First-principles data

PBEsol (partly with r2SCAN force constants) + T-matrix and Boltzmann transport predicts that Mo on Si's site in 4H-SiC [P63mc] (4H polytype, quasi-cubic (k) Si site, charge +1, 1 unpaired electron, no free-carrier scattering, 1e20 defects/cm³, averaged over directions) (remark: the same calculation in r2SCAN missed its lab check on dopants that give free carriers; leaves out scattering by the defect's spin or reorientation; rough, as its electronic state depends on the k-points; the force constants are rough; sensitive to a small gap between the defect's levels) has a lattice thermal conductivity at 300 K (with only the defect's mass change) of 183 W/(m K).